Computed values

According to PBEsol, CoMnN₂ (P4̄m2, #115) has a net spin moment of 0.00 μB per atom. At the r2SCAN+U level, FeScRuO₅ (C2/m, #12) shows a D_calc of 5.11 g/cc, a formation energy with respect to competing phases of 49 meV/atom and a DOS at EF of 0.08 per eV per atom. At the r2SCAN level, Nb₂FeCo (P4/nmm, #129) shows a ΔHf of 0.13 eV per atom. At the r2SCAN level, Cu₃InO₃ (P2/c, #13) shows a D_calc of 6.46 g/cc, a formation energy with respect to competing phases of 58 meV/atom, a cohesive energy of the solid of 4.16 eV per atom and a DOS at EF of 0.02 per eV per atom. According to r2SCAN+rVV10, Pb₂SbBr (R3̄m, #166) has a net spin moment of 0.00 μB per atom. At the r2SCAN+U+rVV10 level, BiCoGaO6 (P6322) shows a net spin moment of 0.00 μB per atom. According to r2SCAN, LiMnGa₂O₄(OH)₆ (P31m, #157) has a ΔHf of -1.45 eV per atom. According to r2SCAN, VCu (P4/nmm, #129) has a D_calc of 7.53 g/cc, a formation energy with respect to competing phases of 73 meV/atom, a cohesive energy of the solid of 4.21 eV per atom and a DOS at EF of 0.62 per eV per atom. According to r2SCAN, TaFeAl₂ (C2/m, #12) has a ΔHf of -0.27 eV per atom. According to r2SCAN+rVV10, CuHfSnO₅ (P2₁, #4) has a V/N of 11.7 A^3/atom. At the r2SCAN level, the (111) surface of Pd2HgPb (Fm-3m) shows a surface energy per unit area of 0.78 J/m2. According to r2SCAN, the (110) surface of Y12Fe2Ru3Pb (Immm) has a work function Φ of 3.22 eV.